First-principles data

compound & symmetry & case & theory & result \\
\hline
SrPd4Si2 & P4_2/mnm, No. 136 & (0 0 1)-oriented surface, 7.5 Å thin film & PBEsol & surface energy 1.52 J/m2 \\
Ca2TiNi3As4 & C222, No. 21 & phosphorus substituting for arsenic (site 2 of 3), sublattice concentration 1/12 & HSE06 & density of states within about 0.4 eV of the Fermi level 0.324 states/eV per atom \\